{"compound": "Mg2CdZnS4", "space_group": "Cm", "method": "DFT-r2SCAN", "ρ [g cm⁻³]": 3.281, "mean nearest-neighbour distance [Å]": 2.404, "a-axis lattice constant [Å]": 13.19, "unit-cell parameter b [Å]": 3.979, "c-axis lattice parameter [Å]": 6.943, "cell angle beta (conventional cell) [°]": 99.87}
{"compound": "Pu-La-Co compound Pu4LaCo3", "space_group": "I4/mcm", "method": "DFT-r2SCAN", "remark": "doubtful", "electronic DOS in a window of about ±0.4 eV centered on the Fermi energy [states/eV per atom]": 1.623, "spin polarization P close to the Fermi level [%]": 59.58, "Hill shear modulus [GPa]": 9.63, "modulus of elasticity (Hill average) [GPa]": 27.10, "elastic stiffness coefficient c11 [GPa]": 82.54, "elastic stiffness coefficient c12 [GPa]": 58.92}